Calculations on Ga2Rh3Mn [P-3m1, trigonal] (spins parallel) with r2SCAN meta-GGA yield a magnetic moment per atom of 0.77 μ_B/atom.
With r2SCAN+D3(BJ), we obtain for Nb2S9 [C2/c] a volume per atom of 22.3 Å³ per atom.